DFT results

DFT (r2SCAN) predicts that La5Si3O [I4/mcm] has a cell volume per atom of 26.2 Å³/atom.
r²SCAN+rVV10 gives orthorhombic CsCuZrSeS2 [Cmcm] a cell volume per atom of 24.9 Å³/atom.
DFT (r2SCAN) gives tetragonal Cr2CoIr [I4/mmm] a cell volume per atom of 12.8 Å³/atom.
r²SCAN+rVV10 gives TlScCl4 [P2/c] a cell volume per atom of 29.1 Å³/atom.
DFT (r2SCAN) gives hexagonal PrCuCd [P-62m] a cell volume per atom of 22.6 Å³/atom.
DFT (r2SCAN) gives K3Mg2HgF9 [P-3m1] a cell volume per atom of 14.3 Å³/atom.
DFT (r2SCAN) gives tetragonal LiCuMgF6 [P42nm] a cell volume per atom of 10.4 Å³/atom.
DFT (r2SCAN) predicts that orthorhombic Mg6Rh5Cu [Immm] has a cell volume per atom of 14.8 Å³/atom.
DFT (r2SCAN) gives K2HgSi4O10 [P-1] a cell volume per atom of 15.0 Å³/atom.
DFT (r2SCAN) predicts that RbBiClF3 [C2/m] has a cell volume per atom of 23.5 Å³/atom.
DFT (r2SCAN) gives orthorhombic Pd4CuAl [Cmmm] a cell volume per atom of 14.0 Å³/atom.
DFT (r2SCAN) gives orthorhombic CaLaAgS3 [Pnma] a cell volume per atom of 23.1 Å³/atom.